Calculated properties

(Na, Pb)-codoped SnSe (10^18.63 and 10^19.4 cm⁻³, respectively) grown at 300 °C and an anion share of 1
functional: VASP (PBEsol with hybrid band edges)
remark: an upper limit
decimal logarithm of the compensation charge density in cm⁻³: 12

GaAs doped to 10^17.3 cm⁻³ with magnesium, grown at 770 °C in 10^−4 bar of hydrogen with the anion chemical potential a fraction 0.37 of the way from the anion-poor to the anion-rich limit, and subsequently annealed at 600 °C
functional: HSE (33% exact exchange) defect energies in mass action
remark: an upper limit
decimal logarithm of the compensation charge density in cm⁻³: 12

SnO doped to 10^18.5 cm⁻³ with sodium, grown at 300 °C in 10^−2 bar of hydrogen with the anion chemical potential a fraction 1 of the way from the anion-poor to the anion-rich limit, and subsequently annealed at 250 °C
functional: VASP (PBEsol)
remark: hydrogen from H2 or its compound with the anion, whichever gives it the lower chemical potential; an upper limit
decimal logarithm of the compensation charge density in cm⁻³: 12

Ge:Ga (N_Ga = 10^20 cm⁻³, T_growth = 800 °C)
functional: our DFT code (r2SCAN)
remark: an upper limit
decimal logarithm of the compensation charge density in cm⁻³: 12

AlSb doped to 10^18.35 cm⁻³ with zinc and grown at 600 °C with the anion chemical potential a fraction 0.55 of the way from the anion-poor to the anion-rich limit
functional: our DFT code (r2SCAN)
remark: an upper limit
decimal logarithm of the compensation charge density in cm⁻³: 12

Ge, doped with 10^17.9 cm⁻³ Al, grown at 750 °C
functional: VASP (PBEsol with hybrid band edges)
remark: an upper limit
decimal logarithm of the compensation charge density in cm⁻³: 12

WS2, doped with 10^17 cm⁻³ Ta, grown at 900 °C with anion share 0
functional: VASP (PBEsol with hybrid band edges)
remark: an upper limit
decimal logarithm of the compensation charge density in cm⁻³: 12

CuAlS2 grown at 800 °C (anion share 1, Cu share 1) with Mg at a doping level of 10^15 cm⁻³
functional: VASP (PBEsol with hybrid band edges)
decimal logarithm of the compensation charge density in cm⁻³: 18.31
dopant supersaturation: -1.17 eV